Formula	Case	Method	Remark	ICOHP_avg,before of retained Au–Au back bonds for surface Au that ends up bonded to 1 added O [eV]	Final-state average ICOHP of the unbroken back bonds to Au of surface Au atoms having 1 added O neighbours [eV]
initially bare Au(111), after adsorbing 10.3 O per nm²	0.87 nm² cell	r²SCAN+rVV10	a rebuilt layer, which a real surface needn't reach; from a provisional projection	-0.67	-0.64